Calculated properties

Crystal	Case	Method	Remark	Binding energy (positive if bound) relative to a free H atom and a free OH radical (charge +2 before and after) [eV]	Binding energy (positive if bound) relative to a free H atom and a free OH radical (charge 0 before and after) [eV]	Binding energy (positive if bound) relative to a free H atom and a free OH radical (Fermi level at the VBM of Si) [eV]	Binding energy (positive if bound) relative to a free H atom and a free OH radical (Fermi level at mid-gap of Si) [eV]	Binding energy (positive if bound) relative to a free H atom and a free OH radical (Fermi level at the CBM of Si) [eV]
O vacancy with added H and OH near the interface of SiO2 on Si(001) (model 3)	0.4 Å from interface 1 on the amorphous SiO2 side	HISS	one site in one model; a lower structure may be missing; its depth differs with its charge; not checked against measurements	7.75	6.65	6.65	6.65	6.65